Calculated properties

When the etch step (*N)2(*NH)SiF + HBr(g) → (*N)2SiBrF···*NH2 (HBr adding across the Si-N back bond (to *NH)) on β-Si₃N₄ (0001) slab with 6.0 surface NH₂ and 6.0 surface NH per square nanometer (1.50 nm² slab cell) is calculated with r²SCAN+rVV10 (remark: a proton is already shared or passed in the adsorbed state), the ZPE correction to E_ads before reaction is 0.17 eV.